Calculations on RuRhAl2 (Fm-3m, No. 225) with r²SCAN+rVV10 yield a mean atomic volume of 13.1 Å³ per atom.